First-principles data

Formula & Symmetry & Functional & Result \\
\hline
ScMgGaAl & Pmmm & r²SCAN & principal component of the electric field gradient at the scandium site -0.63 ×10²¹ V/m²; electric field gradient asymmetry η at the scandium nucleus 0.49; magnitude of C$_{Q}$(Sc) 3.36 MHz; frequency of the uppermost Sc NQR line 0.702 MHz; principal component of the electric field gradient at the magnesium site -0.53 ×10²¹ V/m²; electric field gradient asymmetry η at the magnesium nucleus 0.97 \\
hexagonal YbHgPb & P6$_{3}$/mmc & r²SCAN & principal component of the electric field gradient at the lead site -2.80 ×10²¹ V/m²; electric field gradient asymmetry η at the lead nucleus 0.00 \\
monoclinic Sr$_{2}$Zn$_{2}$Al & C2/m & r²SCAN & principal component of the electric field gradient at the aluminum site 1.28 ×10²¹ V/m²; electric field gradient asymmetry η at the aluminum nucleus 0.00; magnitude of C$_{Q}$(Al) 4.53 MHz; frequency of the uppermost Al NQR line 1.36 MHz \\
tetragonal Sc$_{2}$MgTi & P4/mmm & r²SCAN & principal component of the electric field gradient at the scandium site -0.19 ×10²¹ V/m²; electric field gradient asymmetry η at the scandium nucleus 0.00; magnitude of C$_{Q}$(Sc) 1.01 MHz; frequency of the uppermost Sc NQR line 0.217 MHz; principal component of the electric field gradient at the magnesium site -0.42 ×10²¹ V/m²; electric field gradient asymmetry η at the magnesium nucleus 0.00 \\